Computed values

With r2SCAN+rVV10, we obtain for the TiC/ZnO/TiC stack in short circuit ((0001)-oriented wurtzite film, Ti-terminated (111) electrodes) (8 cation planes thick, rock-salt TiC strained to fit the film, single domain) (remark: not checked against measurements) a lower principal strain of the electrode to fit the film (positive if tensile) of 5.7 % and a higher principal strain of the electrode to fit the film (positive if tensile) of 5.7 %. With r2SCAN+rVV10, we obtain for an MFM capacitor at V = 0 (film: Pca21 Hf0.5Zr0.5O2 (001), both electrodes: Au (110)) (8 cation planes thick, ordered alloy, fcc Au strained to fit the film, abrupt single-domain model, polarization counted from cubic fluorite) (remark: not checked against measurements) a lower principal strain of the electrode to fit the film (positive if tensile) of 4.1 % and a higher principal strain of the electrode to fit the film (positive if tensile) of 6.0 %. Calculations on a shorted MIM capacitor with a wurtzite Zn0.67Mg0.33O(0001) dielectric and Au(111) electrodes (8 cation planes thick, ordered alloy with zigzag chains of the rarer cation, fcc Au strained to fit the film, abrupt single-domain model) with r2SCAN+rVV10 (remark: not checked against measurements) yield a lower principal strain of the electrode to fit the film (positive if tensile) of -3.6 % and a higher principal strain of the electrode to fit the film (positive if tensile) of -3.5 %. With r2SCAN+rVV10, we obtain for a ferroelectric o-phase (Pca21) ZrO2 (001) layer between two grounded Ti-terminated TiB2 (0001) contacts (8 cation planes thick, AlB2-type TiB2 strained to fit the film, abrupt single-domain model, polarization counted from cubic fluorite) (remark: not checked against measurements) a lower principal strain of the electrode to fit the film (positive if tensile) of 0.4 % and a higher principal strain of the electrode to fit the film (positive if tensile) of 0.6 %.